Simulation summary

Within r²SCAN, Rb2K3AgO2Te (Pmm2) ((100)-plane biaxial strain: +1%) is found to have a longest center-to-vertex distance in the K coordination polyhedron of 2.805 Å and a strain perpendicular to the (100) plane of -0.580 %.